Calculated properties

the reaction Al(N(CH3)2)(iPr-amd)* → Al(N(CH3)2)* + iPr-amd* on Al/Cu-terminated η2-CuAl(001) (axes b < c < a), iPr-amd: N,N'-diisopropylacetamidinate
functional: rev-vdW-DF2
remark: this method missed its lab check; the barrier may be too low, as DFT didn't follow the whole path; DFT didn't follow the whole path
activation barrier from the adsorbed reactant: 0.91 eV

(101) twin boundary of MnP-structure NiSi doped with C on an interstitial site, areal solute density 1/1.01 nm⁻²
functional: DFT (PBEsol)
remark: not checked against measurements; the fracture surfaces are metastable; may depend strongly on the coverage
Rice-Wang change in the work of separation per solute atom (negative if embrittling) (solute at its most stable site on either fracture surface): -1.18 eV

Al8SbAs7 [F-43m], Cu on Al's site, an ordered alloy, on the 16e site with 3 As + 1 Sb neighbours at a mean 2.49 Å
functional: HSE06 hybrid DFT
remark: this charge state isn't settled
distance from the Cu atom to its nearest neighbour, As (charge +1): 2.36 Å
displacement of the Cu atom from the lattice site (charge +1): 0.22 Å
distance from the Cu atom to its nearest neighbour, As (charge 0): 2.38 Å
displacement of the Cu atom from the lattice site (charge 0): 0.20 Å
distance from the Cu atom to its nearest neighbour, As (charge -1): 2.39 Å
displacement of the Cu atom from the lattice site (charge -1): 0.15 Å

cubic diamond (carbon), C_i–C_i center, charge -1, C1 symmetry, local vibrational mode: the 4th highest of 9 found about its light atoms
functional: r2SCAN meta-GGA
isotope shift of the harmonic wavenumber (¹³C in place of ¹²C at both of the defect's C): -30.6 cm-1

germanium interstitial in amorphous AlN, charge state q = 0, lowest-energy site per supercell, averaged over supercells
functional: r2SCAN meta-GGA
remark: this method missed its lab check; a learned potential made the glass
distance from Ge to its nearest atom: 1.93 Å

hafnon (hafnium silicate), Si_Hf–F_O center, charge state +1
functional: r2SCAN meta-GGA
Bader charge of Si (one atom 1.4 Å from the defect's centre): 3.20 e
Bader charge of O (one atom 1.8 Å from the defect's centre): -1.55 e
Bader charge of O (mean over 2 atoms 2.0 Å from the defect's centre): -1.59 e
Bader charge of O (one atom 2.6 Å from the defect's centre): -1.47 e
Bader charge of O (one atom 2.8 Å from the defect's centre): -1.58 e
Bader charge of O (one atom 2.9 Å from the defect's centre): -1.59 e

gaseous CBr, name: bromomethylidyne radical
functional: binary-encounter-Bethe (BEB) theory on G0W0 levels//ωB97X-D3(BJ)
remark: not checked against measurements
electron energy at the peak of the ionization cross section: 66 eV

MgO [Fm-3m], N on O's site next to Na on Mg's site, charge +3, spin 1/2, about C1 symmetry, nucleus: Na with 5 O at 2.13 to 2.27 Å and 1 N at 2.31 Å, part of the defect, 2.31 Å from the atom with the most spin
functional: HSE06 hybrid DFT
remark: the isotropic part lacks core polarization
isotropic ²³Na hyperfine coupling a: -5.19 MHz
axial ²³Na hyperfine coupling b (A∥ = a + 2b): 0.71 MHz

BAs [F-43m], under a constant hydrostatic pressure of 4 GPa, in tension along [111], other stresses relaxed, stress and strain counted from the hydrostatic state
functional: r2SCAN meta-GGA
true tensile stress (at 15% tensile strain): 32.7 GPa
true tensile stress (at 17.5% tensile strain): 32.3 GPa
true tensile stress (at 20% tensile strain): 28.3 GPa

amorphous In-Zn oxide (In:Zn = 2:1), In atom (bonded to 5 O and 1 H; to 5 O without the defect; 2.07 Å from the defect) at interstitial H (charge -1; as H on metal; nearest metals Zn at 1.7 Å, In at 2.1 Å, In at 3.0 Å, Zn at 3.3 Å and In at 3.9 Å)
functional: r2SCAN meta-GGA
remark: not checked against measurements; a learned potential made the glass; usually not the lowest form at this charge; without the cell's charged background, about 0.2 eV higher per unit of positive charge; with the core hole its sign may differ
initial-state In 1s binding-energy shift (relative to its element's mean in the defect-free film): 0.05 eV
initial-state In 1s binding-energy shift (relative to the same atom without the defect): -0.22 eV

OH-terminated amorphous HfO2 (6.7 OH nm⁻²), surface O atom (bonded to H and Hf, and to Al of the adsorbate; donating an H bond to O; 0.2 Å below the adsorbate-free surface's top heavy atom) beside the adsorbed product of the step O-AlMe2* + H2O → O-AlMe(OH)* + CH4 (earlier: AlMe3 monomer binds at O-H and loses Me as CH4), surface coverage 0.84 nm⁻²
functional: r²SCAN on r²SCAN+rVV10 geometries
remark: one small patch, and a learned potential made the glass; the product may have lower forms
Bader charge of O (ground state): -1.46 e
Bader charge of O (with the core hole, counting its charge): -1.06 e

the aqueous cleavage of the Ge-Ge bond of GeH2(OH)-GeH3 (a cluster model of germanium) by HF2⁻ with NH4⁺, 3 further explicit waters, etchant at 1 mol/L, its parts already together, direct path with no adduct
functional: ωB97M-V/C-PCM//B3LYP-D4
remark: this method missed its lab check; ωB97M-V's barriers for Ge and SiGe are far above those from measured etch rates
Gibbs energy barrier at 25 °C (largest rise from the reactants or any minimum reached first): 134.4 kJ/mol
log10 of the Eyring rate per bond in s⁻¹ (25 °C, 1 mol/L of preassociated etchant): -10.7

bare TiN(100), ordered monolayer of the phosphonic acid C11H23O3P (R-PO(OH)2 → RPO3H* + ½ H2, R = undec-10-enyl), 3.2 molecules per nm², 2 per cell
functional: r²SCAN+rVV10 on rev-vdW-DF2 geometries
remark: this kind of calculation missed its lab check; such changes were mostly too negative
change in work function on coating: 0.70 eV

GaN with dual cation substitution by Li (8.33%) and P (8.33%) in the layered-hexagonal (h-BN-type) phase, layers held planar, no applied stress, one SQS realization with cell contents Ga40Li4P4N48
functional: DFT (PBEsol)
remark: not checked against measurements
energy relative to the wurtzite phase: 335.9 meV per formula unit

CaF2 (calcium fluoride) [Fm-3m], V_Ca, total magnetization (μB): 1 for q = +1, 0 for q = 0
functional: r2SCAN meta-GGA
remark: a lower electronic state was found; one vibration describes it poorly; such values missed their lab check
effective phonon energy (charge +1, along the +1/0 configuration coordinate): 35 meV
Huang Rhys factor (charge 0, from the geometry of charge +1): 84
effective phonon energy (charge 0, along the +1/0 configuration coordinate): 32 meV
emission width at 0 K (electron capture at charge +1): 0.78 eV

NaCl-type ZnO with Y on 8.33% of cation sites, compensated by 4.17% cation-site vacancies, no applied stress, one SQS realization with cell contents Zn42Y4O48
functional: r2SCAN meta-GGA
remark: not checked against measurements
lattice constant a: 4.323 Å

amorphous In-Zn mixed oxide with a molar In-to-Zn ratio of 1:2, O atom (bonded to 1 In and 4 Zn; 3.18 Å from the defect) at an O vacancy (charge +2; the missing O was bonded to 2 In and 2 Zn; nearest metals In at 2.2 Å, Zn at 2.2 Å, In at 2.3 Å, Zn at 2.8 Å and Zn at 3.4 Å)
functional: HSE06 on r²SCAN geometries
remark: such values missed their lab check; a learned potential made the glass
quadrupole coupling C_Q of ¹⁷O: -1.78 MHz

beta-Si3N4 [P63/m], C on N's site next to a vacancy of N, on the N site with 3 Si neighbours at a mean 1.74 Å and the N site with 3 Si neighbours at a mean 1.74 Å, net spin 1 μB at charge -1 and 0 μB at charge -2, in a metastable form at charge -1
functional: HSE06 hybrid DFT
remark: the pair isn't bound at some charges; such barriers missed their lab check, and real ones can be far lower
classical capture barrier from the configuration-coordinate curves (electron capture at charge -1): 0.49 eV
Marcus capture barrier (electron capture at charge -1): 0.45 eV
Marcus capture barrier (hole capture at charge -2): 1.77 eV

bare (110) surface of NiAl, ordered monolayer of the carboxylic acid C12H25NO2 (R-COOH → RCOO* + ½ H2, R = 11-aminoundecyl), coverage 4.33 molecules nm⁻², 1 per surface cell
functional: optB88-vdW on rev-vdW-DF2 geometries
remark: not checked against measurements; noisy by about 0.05 eV
work function of the uncoated surface: 4.89 eV

amorphous In-Zn mixed oxide with a molar In-to-Zn ratio of 1:3, O atom (of a hydroxyl; neighbours Zn at 2.00 Å (which has 4 O), Zn at 2.01 Å (4 O), In at 2.24 Å (3 O); H at 1.006 Å; 1.01 Å from the defect) at interstitial H (charge -1; as a hydroxyl; nearest metals Zn at 2.3 Å, Zn at 2.4 Å, Zn at 2.4 Å, In at 2.7 Å and Zn at 2.8 Å)
functional: r2SCAN meta-GGA
remark: not checked against measurements; a learned potential made the glass; it may ionize in a larger cell; metals trap two of the electrons, and in HSE06 such forms are almost never as stable as charge +1; includes a lasting rearrangement of the glass; without the cell's charged background, about 0.2 eV higher per unit of positive charge; with the core hole its sign may differ
initial-state O 1s binding-energy shift (relative to its element's mean in the defect-free film): 0.60 eV
initial-state O 1s binding-energy shift (relative to the same atom without the defect): 0.75 eV

amorphous-phase Al2SiO5, reaction Si-O + HCl → Si-Cl + H-O of one molecule with one Si-O bond, one site chosen for a low-lying TS, bond length 1.57 Å, attacked Si neighbors: 4 O, leaving O neighbors: 1 Si + 1 Al, Si–O–Al angle: 134°
functional: PBE0-D3(BJ) on r²SCAN+rVV10 geometries
remark: a learned potential made the glass; the attacked bond doesn't fully break
calculated gap of the cell at Γ (at the transition state): 5.95 eV
calculated gap of the cell at Γ (in the product): 6.54 eV

initially bare α-Al2O3(0001), then modified (added HF: 0.7 per nm²), recoil ejection of F from the surface, PKA: outermost F with 1 F–Al bond to the surface, E_PKA = 8.389 eV, direction: outward normal, cell: 1.37 nm², temperature: 0 K, one trajectory
functional: r²SCAN molecular dynamics
remark: the fragment may still share charge with the slab where its flight was stopped
rise of the F (at 6.05 fs): 0.54 Å
rise of the F (at 13.03 fs): 1.07 Å
rise of the F (at 19.8 fs): 1.51 Å
rise of the F (at 28.77 fs): 2.02 Å
rise of the F (at 39.27 fs): 2.54 Å

zinc-blende ZnS [F-43m], P_Zn
functional: DD-RSH-CAM
distance from the P atom to its nearest neighbour, S (charge +3): 2.06 Å
displacement of the P atom from the lattice site (charge +3): 0.01 Å
distance from the P atom to its nearest neighbour, S (charge +1): 2.20 Å
displacement of the P atom from the lattice site (charge +1): 0.26 Å
distance from the P atom to its nearest neighbour, S (charge 0): 2.25 Å
displacement of the P atom from the lattice site (charge 0): 0.86 Å

Mo(PF3)5 adsorbed on the Mo/N-terminated (001) surface of β-Mo2N
functional: rev-vdW-DF2
remark: this method missed its lab check; some starts fell apart, so it may be short-lived
formation energy (against Mo(s), HF(g), PH3(g) and H2(g)): -11.56 eV

(111)-oriented bixbyite Y2O3 with a hydroxylated surface (bridging OH: 3.1 nm⁻²), band of the bend of OH bonded to three Y (the lower in wavenumber of 2 such; one mode per cell) at the reacting site after the step O-H* + MoO2Cl2 → O-MoO2Cl* + HCl, slab model with a cell area of 1.9 nm²
functional: r²SCAN+rVV10
remark: not checked against measurements; the product may have lower forms
infrared intensity (per cell, field normal to the surface): 1.1 km/mol

the reaction Ru(acac)2(CO)2* → Ru(CH3C(O)CC(CH3)O)(acac)(CO)2* + H* on Al-terminated RuAl(100) precovered with 1.9 acac per nm², 1.61 nm² cell, acac: acetylacetonate
functional: harmonic transition-state theory on RPBE//rev-vdW-DF2
remark: any barrier to entering the layer is left out; may be too fast, as any rise to the separated fragments isn't counted
log10 of the reaction probability per collision from the gas (300 °C, if the layer doesn't block it): -12.4

TiSi (titanium monosilicide) [Pnma], anti-site disordering, long-range order parameter S = 0.75 (S = 1 fully ordered, S = 0 fully random), ferromagnetic starting moments
functional: DFT (PBEsol)
remark: the lattice partly rebuilt itself on relaxing; a cell changed shape, which a film might not allow; relaxed without spin
typical distance from Si to the nearest Si: 2.39 Å
typical distance from Si to the nearest Ti: 2.52 Å
typical distance from Ti to the nearest Ti: 2.91 Å

reaction TaH(NH3)Cp2* → Ta(NH3)Cp2* + H* on N-terminated ε-TaN(10-11)
functional: optB88-vdW//rev-vdW-DF2
remark: the same calculation in rev-vdW-DF2 missed its lab check; an adsorbate's ring lies on the surface, and has nearly left its metal; the barrier may be far too high, as the path may not begin at the reactant's lowest pose
activation barrier from the adsorbed reactant: 0.64 eV

amorphous multicomponent oxide with In, Ga and Zn cations in a mole ratio of 2:3:1, O atom (bonded to 1 In and 2 Ga; 3.05 Å from the defect) at an O vacancy (charge 0; the missing O was bonded to 1 In and 2 Ga; nearest metals Ga at 1.6 Å, Ga at 1.6 Å, In at 2.3 Å, Ga at 3.5 Å and Ga at 3.8 Å)
functional: r2SCAN meta-GGA
remark: not checked against measurements; a learned potential made the glass; with the core hole its sign may differ
initial-state O 1s binding-energy shift (relative to its element's mean in the defect-free film): 0.10 eV
initial-state O 1s binding-energy shift (relative to the same atom without the defect): -0.16 eV

SiO2-covered Si(001) strained by 1.5% in biaxial compression, Si atom (bonded to 4 Si at 2.33 to 2.34 Å; 2.6 Å from the defect's centre; 8.9 Å into the Si from the other interface) at interstitial H (charge -1; 9.0 Å into the Si from the interface) in a stack
functional: HSE06 ΔSCF
remark: atoms' shifts narrowly missed their lab check; one small model of the interface; the frozen core made Si's shifts 12% too large in test molecules
core-level Si 2p binding-energy shift (relative to the mean line inside the Si without the defect): -0.58 eV

CH3CHCH2 on the (101) face of Al/Cu-terminated θ-CuAl2
functional: detailed balance with unit sticking on r²SCAN+rVV10//rev-vdW-DF2
remark: the same calculation in rev-vdW-DF2 missed its lab check on binding energies
log10 of the desorption rate constant in s⁻¹ (200 °C): 12.5
log10 of the desorption rate constant in s⁻¹ (300 °C): 13.3
log10 of the desorption rate constant in s⁻¹ (400 °C): 13.8

CH3CH2OH on Cp-precovered Ir(111) (1.9 Cp/nm²), periodic surface cell of 1.61 square nanometres
functional: r²SCAN+rVV10//rev-vdW-DF2
remark: the same calculation in rev-vdW-DF2 missed its lab check on clean surfaces; the layer has a lower arrangement that the search missed
adsorption energy (negative if bound): -0.86 eV